Formula & Space group & Case & Method & Result \\
\hline
Al5 Ir1 Ni2 Ru2 & P4mm & uniaxial strain ε = +3% along [100] & DFT-LDA & density of states N(E) averaged over approximately EF ± 0.2 eV 0.423 states/eV per atom; strain energy per atom 7.360 meV/atom; uniaxial normal stress (compression negative) 6.276 GPa \\
Al1 In1 N4 Sc2 & R3m & - & AM05 & hole effective mass (harmonic mean over directions) 0.545 m_e \\
S1 Sb2 Sn2 Te4 & P-3m1 & - & rVV10 & Voigt–Reuss–Hill shear modulus 22.67 GPa; VRH Young's modulus 56.79 GPa; elastic stiffness c11 74.28 GPa; elastic stiffness c12 21.59 GPa; elastic stiffness c13 26.72 GPa; elastic stiffness c33 49.63 GPa \\
Ca1 F6 Lu1 Na1 & P3 & - & DFT-LDA & computed direct band gap 7.339 eV \\